Calculated properties

We ran TM on Mg2Cd3STe4(11-20) (R3m) (6.7 Å slab) and found that its electron affinity is 3.5 eV.

We ran LAK on HfTeH2(11-20) (R3m) (5.3 Å slab) and found that its electron affinity is 4.0 eV.

We ran r2SCAN+D4 on a two-dimensional crystal of SbSe2 (C2/m) (4-layer slab) and found that its electron affinity is 4.0 eV.

We ran HISS on MgZnO2(100) (P4/nmm) (6.0 Å slab) and found that its electron affinity is 3.0 eV.

When SnGe4Si(100) (I-4m2) (4.1 Å layer with hydrogen surface passivation) is calculated with HSE06, the electron affinity is 2.9 eV.

We ran HSE06 on the (010) surface of MgCd4Se2Te3 (Cm) (6.7 Å film) and found that its electron affinity is 3.6 eV.

When the (010) surface of Ba3Sc2Bi4 (C2/m) (9.9 Å film) is calculated with r2SCAN, the electron affinity is 3.0 eV.

When LaBS3(100) (P2_1/m) (10.0 Å slab) is calculated with LDA, the electron affinity is 4.2 eV.